Simulation summary

At the level of a mean-field microkinetic model on rev-vdW-DF2 (worse than guessing on published processes), thermal ALD of CoSi2 on Co/Si-terminated CoSi2(110) from Co(EtCp)2, then SiCl4, then H2 (doses: 10 Pa for 2 s then 100 Pa for 10 s then 100 Pa for 10 s, with 5 s purges) (remark: this model missed its lab check; growth from the precursor alone may be false; the model has no sink for the precursor's carbon, so any that stays limits growth; some by-products' volatility is assumed; no growth of CoSi2, with solid SiC favoured; that may be false, as this functional puts deposition too far uphill) shows a net Co loading per cycle at T = 200 °C of 0.0072 atoms/nm² and a net Si loading per cycle at T = 200 °C of 0.00 atoms/nm².